Computed values

| Compound | Case | Theory | Remark | Preferred charge state for a Fermi level at the valence band top of amorphous InGaZn4O7 [e] | Defect charge state with the Fermi level at the conduction band edge of amorphous InGaZn4O7 [e] |
|---|---|---|---|---|---|
| N on O's site near the interface of amorphous Al2O3 on amorphous InGaZn4O7 | 0.3 Å into the amorphous Al2O3 from interface 1, at a site bonded to 1 Al + 1 Ga + 2 Zn | TASK | one site in one model; shallow levels aren't counted; includes a wider rearrangement of the stack; a charge that is stable in HSE06 wasn't tried in r2SCAN | 4 | -1 |